GGA-PBEsol predicts that a single Ir adatom on the W(211) surface has a d_min(adatom–W) at the saddle point of the lowest-energy hopping path of 2.50 Å, a height h at the TS of the most favorable hop, above the top atom of the clean surface of 1.23 Å, a Bader charge at the saddle point of the lowest-barrier hop of -0.83 e and an adatom spin moment magnitude (Hirshfeld) at the lowest-barrier hopping saddle point of 0.00 μB.